First-principles data

r2SCAN gives the K$_{2}$SrZn$_{2}$S$_{4}$(0 1 0) surface (space group No. 12) (6.0 Å thick film) an electron affinity of 0.68 eV.

HSE06 gives Sr$_{3}$Cr$_{2}$O$_{8}$ (space group No. 5) (remark: doubtful: it includes the strain energy of another functional's geometry) a ΔH$_{f}$ of -2.43 eV/atom.